| Crystal | System | Theory | Remark | Result |
|---|---|---|---|---|
| the gas-phase dissociation ZnEt(nBu)⁺ → ZnEt + nBu⁺ (rearranged) | - | ωB97M-V//ωB97X-D3(BJ) | not checked against measurements | E_diss at 0 K 1.75 eV |
| Cl_O in amorphous In-Ga oxide (In:Ga = 1:2) | charge -1, as a chloride ion, with two electrons trapped near it, with Cl bonded to Ga at 2.37 Å, In at 2.70 Å | r2SCAN meta-GGA | a learned potential made the glass | harmonic frequency of the defect's highest localized mode with the host clamped 244 cm^-1; Bader partial charge on that chlorine -0.68 e |
| lone iron atom on a free-standing one-layer 1H-MoTe2 membrane with one vacant Te column (two Te atoms missing) | - | HSE06+rVV10 on r2SCAN+rVV10 geometries | the same calculation in r2SCAN+rVV10 missed its lab check | depth of the deepest binding site below the free-atom energy (positive if bound) 3.27 eV; ΔE_TS for atom permeation, referenced to the gas-phase atom -2.41 eV; energy of the lowest-energy site referenced to the adatom on the pristine sheet -2.15 eV; energy difference between the penetration transition state and an adatom on the pristine sheet, positive if the transition state is higher -1.28 eV |
| H-covered Si(001)-2×1, strained by −1.5% in its plane | neutral Sn atom on Si's site, 2.29 nm² cell | r2SCAN+rVV10 | its k-points omit Γ, so the gap may be too wide | highest occupied level of the slab (with Sn in the third atomic layer (between the dimer rows), relative to vacuum) -4.98 eV; lowest unoccupied level of the slab (with Sn in the third atomic layer (between the dimer rows), relative to vacuum) -3.69 eV; highest occupied level of the slab (with Sn in the third atomic layer (under a dimer row), relative to vacuum) -5.01 eV; lowest unoccupied level of the slab (with Sn in the third atomic layer (under a dimer row), relative to vacuum) -3.72 eV |
| short-circuited Mo(110)/Pca2_1-Hf0.5Zr0.5O2(001)/Mo(110) heterostructure | 8 cation planes thick, ordered alloy, bcc Mo strained to fit the film, abrupt single-domain model, polarization counted from cubic fluorite, with Al in place of all the outermost cations and 1/2 O removed for each outermost cation at its top interface | LDA on r2SCAN+rVV10 geometries | not checked against measurements; such voltages were far off in lab checks, mostly with the wrong sign | built-in voltage (Φ_Bn,top − Φ_Bn,bottom)/q at D = 0 0.39 V |
| polar orthorhombic ZrO2 (space group 29) with cation-site Ca at 3.12% and compensating O vacancies on 1.56% of the O sublattice | (111) film, -1% biaxial strain, Zr31CaO63 SQS cell, homogeneous polarization switching via the tetragonal phase | r2SCAN meta-GGA | not checked against measurements | energy barrier for polarization reversal 33.9 meV per formula unit; total energy change on polarization reversal with the dopant configuration frozen 16.4 meV per formula unit; ½ΔP on switching, c-axis component 48.7 μC/cm2 |
| the aqueous half-reaction [Cu(C3H10N2)(H2O)3]²⁺ + e⁻ ⇌ [Cu(C3H10N2)(H2O)]⁺ + 2 H2O | ligand, in any protonation state: 1,3-diaminopropane | r2SCAN-D4/SMD//B3LYP-D4 with no outer waters and a literature proton hydration energy | the same calculation in ωB97M-V/SMD missed its lab check; the method's mean absolute error on like measurements is 0.26 V; a structure keeps a stray imaginary mode | standard half-cell reduction potential versus SHE -0.10 V |
| AlMe3 adsorbed on amorphous Al2O3 with 7.2 F per nm² | coverage 0.90 per nm², intact | RPA@PBEsol//r2SCAN+rVV10 | not checked against measurements; partly dissociated, with a bond stretched by over 18%; one small patch, and a learned potential made the glass; counts from the monomer, though the vapour can be largely dimers; the surface is metastable, as it has a lower form; at best metastable, as a reacted form is lower in r2SCAN+rVV10; a bond of the surface opens | ΔE_ads (negative means binding) -1.22 eV |
| the gas-phase dissociative electron attachment e⁻ + SiMe2Et → SiMe2⁻ + C2H5 | - | B2GP-PLYP-D3(BJ)//ωB97X-D3(BJ) | not checked against measurements | thermochemical threshold E_th(0 K) 2.11 eV |
| Si(100)-(2×1) surface with every surface dimer terminated by one H per atom | etch step (*Si)2(*SiH)SiH + Cl2(g) → (*Si)2(*SiH)SiCl + HCl(g) (Cl2 replacing H), periodic surface cell, 1.18 nm² in area | r2SCAN+rVV10 | - | length of the newly formed Si-Cl bond in the product 2.08 angstrom |
| the gas-phase dissociative electron attachment e⁻ + Si(nPr)F3 → SiF3 + nPr⁻ | - | PBE0-D3(BJ)//ωB97X-D3(BJ) | not checked against measurements | thermochemical threshold E_th(0 K) 4.22 eV |
| amorphous 1:1:2 indium-gallium-zinc oxide | Zn atom (neighbours O at 1.83, 1.93 and 2.02 Å; nearest metal Zn at 2.65 Å; 6.43 Å from the defect) at an O vacancy holding one H (charge 0; as H on metal; the missing O was bonded to 1 In, 1 Ga and 2 Zn; nearest metals Zn at 1.9 Å, Ga at 2.0 Å, In at 2.1 Å, Zn at 2.3 Å and Zn at 3.4 Å) | LAK on r2SCAN geometries | not checked against measurements; a learned potential made the glass; it may ionize in a larger cell; the isotropic part lacks core polarization; this form is never the stable one in HSE06 | ⁶⁷Zn Fermi contact coupling constant 14.6 MHz; smallest-magnitude principal value of the ⁶⁷Zn hyperfine tensor 10.5 MHz; principal value of A(⁶⁷Zn) with the second-largest magnitude 13.5 MHz; ⁶⁷Zn hyperfine coupling A_zz (largest-magnitude principal value) 19.8 MHz |
| bare ruthenium(0001) | reaction Hf(NMe2)4 → Hf(NMe2)3* + NMe2* (Hf(NMe2)4 = tetrakis(dimethylamido)hafnium) at a full inhibitor layer of methoxytrimethylsilane (bound by SiMe3(OMe) → SiC4H11O* + ½ H2; 2.5 per nm²), less one molecule per cell,, 1.57 nm² of surface per supercell | rev-vdW-DF2//r2SCAN+rVV10 | not checked against measurements | reaction energy before product desorption, relative to the separated reactants -0.63 eV |
| 4H-SiC | substitutional Er impurity at the Si site (Er_{Si}), 4H structure, k site of the Si sublattice, defect charge -1, 1e20 defects per cm³, phonon-carrier scattering excluded | PBEsol (partly with r2SCAN force constants) + T-matrix and Boltzmann transport | the same calculation in r2SCAN missed its lab check on dopants that give free carriers; the defect's scattering is probably a little low; from a small supercell, whose images affect the defect strongly | avg. phonon-defect relaxation rate 1/τ_def (f = 2 THz) 10 ns⁻¹; avg. phonon-defect relaxation rate 1/τ_def (f = 3 THz) 1100 ns⁻¹; avg. phonon-defect relaxation rate 1/τ_def (f = 4 THz) 97 ns⁻¹; avg. phonon-defect relaxation rate 1/τ_def (f = 6 THz) 63 ns⁻¹; avg. phonon-defect relaxation rate 1/τ_def (f = 8 THz) 86 ns⁻¹; avg. phonon-defect relaxation rate 1/τ_def (f = 12 THz) 84 ns⁻¹ |
| CH4 on the (110) surface of tungsten | - | r2SCAN+rVV10//rev-vdW-DF2 | the same calculation in rev-vdW-DF2 missed its lab check | binding energy to the surface (negative if bound) -0.15 eV |
| the reaction Co(CH3)Cl* + H* → CoCl* + CH4* on Co(0001) | - | harmonic transition-state theory on r2SCAN+rVV10//rev-vdW-DF2 | the same calculation in rev-vdW-DF2 missed its lab check on barriers; the saddle is only one stage's, and another may be higher; DFT didn't follow the whole path | log₁₀(k_1/s⁻¹), forward step, per site with θ = 1 for each adsorbed reactant, T = 200 °C 4.0; log₁₀(k_1/s⁻¹), forward step, per site with θ = 1 for each adsorbed reactant, T = 300 °C 5.8; log₁₀(k_1/s⁻¹), forward step, per site with θ = 1 for each adsorbed reactant, T = 400 °C 7.0; log₁₀(k_−1/s⁻¹), reverse step, per site with θ = 1 for each reacting adsorbate, T = 300 °C 5.0 |
| He + Ir system (two neutral atoms in free space) | lowest electronic state found, interaction energy divided by the bare nuclear Coulomb repulsion | scalar-relativistic r2SCAN | not checked against measurements | screening function of the repulsive pair potential at 0.35 Å 0.110; screening function of the repulsive pair potential at 0.4 Å 0.0883; screening function of the repulsive pair potential at 0.45 Å 0.0713; screening function of the repulsive pair potential at 0.5 Å 0.0576 |
| iPrOH adsorbed on amorphous Si2N2O with 1.7 NH2, 3.4 OH and 3.4 NH per nm² | 0.85 intact molecules per nm² | r2SCAN+rVV10 | one small patch, and a learned potential made the glass; the surface is metastable, as it has a lower form | surface distortion energy 0.15 eV; distortion energy of the adsorbate, E_dist,ads 0.02 eV; interaction energy (E_int) of the distorted fragments, adsorbate and surface -1.15 eV; nonlocal dispersion contribution to the adsorption energy -0.24 eV |
| interstitial H in amorphous In-Ga-Zn oxide (In:Ga:Zn = 5:1:3) | 168-atom sample no. 2, Fermi level at the conduction band minimum, against ½H2 | HISS | a learned potential made the glass; the activation energy is too high, to judge by measurements; the highest saddle's energy is only estimated | E_f + E_m (lowest formation energy, long-range migration barrier), q = +1 0.44 eV |
| reduced-density amorphous InGaZnO4 (ρ = 5.24 g cm⁻³) | Ga atom (neighbours O at 1.83, 1.88 and 1.91 Å; H at 1.58 Å; nearest metal Zn at 2.70 Å; 1.55 Å from the defect) at an O vacancy holding one H (charge +1; as H on metal; the missing O was bonded to 1 In, 1 Ga and 1 Zn; nearest metals Ga at 1.5 Å, Zn at 2.4 Å, In at 3.3 Å, Zn at 3.4 Å and Zn at 3.4 Å) | HSE06 ΔSCF on r2SCAN geometries | not checked against measurements; a learned potential made the glass; without the cell's charged background, about 0.2 eV higher per unit of positive charge | core-electron binding energy shift ΔCEBE of Ga 2p from the Ga mean in the defect-free film 0.16 eV |
| otherwise clean Ge(001)-2×1 | reaction BH2* → BH* + H* (decomposition of an adsorbed fragment; the group's H moves to a surface Ge atom that is two bonds from its site, and its B atom bonds to a surface Sn atom that is bonded to its site) at the two atoms of one dimer (Ge-BH2 and Sn-H), 2.56 nm² cell | RPBE//r2SCAN+rVV10 | r2SCAN+rVV10 missed its lab check on barriers; the surface rearranged as it relaxed | ΔE‡ 1.76 eV; E_a,rev 0.77 eV |
| bare copper(111) | (cyclopentadienyl)tris(dimethylamido)hafnium adsorbed on a full inhibitor layer of pyridine (bound by pyridine → C5H4N* + ½ H2; 4.7 per nm²), 1.48 nm² supercell, gas pressure 10 Pa | transition-state theory on rev-vdW-DF2//r2SCAN+rVV10 | not checked against measurements; with estimated vibrations | lg θ_eq for molecular adsorption at 250 °C, with no reactions considered -10.8 |
| amorphous 2:1:3 indium-gallium-zinc oxide | O atom (bonded to 3 In and 1 Ga; 3.98 Å from the defect) at an O vacancy (charge 0; the missing O was bonded to 2 In and 1 Zn; nearest metals Zn at 1.7 Å, In at 1.9 Å, In at 2.1 Å, In at 3.3 Å and Zn at 3.5 Å) | r2SCAN meta-GGA | such values missed their lab check; a learned potential made the glass; it may ionize in a larger cell | ¹⁷O quadrupole coupling C_Q (eQV_zz/h) 2.11 MHz; electric field gradient asymmetry parameter 0.37 |
| 2H-AlN | H–vacancy complex (H_{i}–v_{Al}), charge -1, spin 1/2, about Cs symmetry, nucleus: N with 3 Al at 1.80 to 1.82 Å, 3.36 Å from the atom with the most spin, mean of 2 alike | r2SCAN on HSE06 geometries | the sign means little, as η is near 1 | ¹⁴N quadrupole coupling constant e²qQ/h -0.42 MHz |